tetragonal GeO2, complex of As on the Ge site and the O vacancy, charge 0, spin 1/2, about Cs symmetry, nucleus: Ge with 5 O at 1.87 to 1.96 Å, with the most spin
functional: r2SCAN on HSE06 geometries
remark: this charge is never the stable one; the isotropic part lacks core polarization
isotropic component of the germanium-73 hyperfine tensor: -686 MHz
⁷³Ge axial hyperfine parameter b (defined by A∥ = a + 2b): -12.4 MHz